Calculated properties

HSE06 run on orthorhombic Cr1 Ir1 in Pmma, no. 51 (remark: doubtful) finished: Fermi velocity averaged over the Fermi surface = 5.012 10⁵ m/s
r2SCAN run on orthorhombic B1 N2 Ti4 in Cmcm, no. 63, point defect As_N, substituted fraction x = 1/12 finished: unit-cell edge length a = 3.087 Å, b-axis length = 9.986 Å, lattice constant c = 10.35 Å, avg. dopant–NN distance (6 neighbors) = 2.348 Å, relative change in volume per atom = 3.819 %
r2SCAN run on tetragonal Al1 Mo14 W1 in P4/mmm, no. 123, neutral point defect V_Mo (site 1 of 5), supercell size: 32 atoms, reference: pure elements finished: E_form = 4.06 eV
AM05 run on Ni2V2O7 in C2/c (remark: not the ground state) finished: total magnetic moment per atom = 0.36 μB/atom